{"compound": "zinc-blende SiGe", "space_group": "F-43m", "system": "Tc on Si's site, an ordered alloy, in its lowest form at each charge", "method": "DD-r2SCAN", "remark": "not checked against measurements", "isotropic elastic dipole in charge state +1 with the Fermi level at the VBM (positive for lattice expansion) [eV]": 2.6}